Calculated properties

cubic yttrium oxide, Zn substitutional on Y, charge 0, spin 1/2, on the Y site with 6 O at a mean 2.28 Å, about C1 symmetry, nucleus: Y with 6 O at 2.22 to 2.33 Å, 2.33 Å from the atom with the most spin | r²SCAN on HSE06 geometries (remark: a lower, rearranged state exists; the isotropic part lacks core polarization) | isotropic hyperfine constant a of yttrium-89: 6.26 MHz | A_dip(⁸⁹Y) (A∥ = A_iso + 2A_dip): -0.17 MHz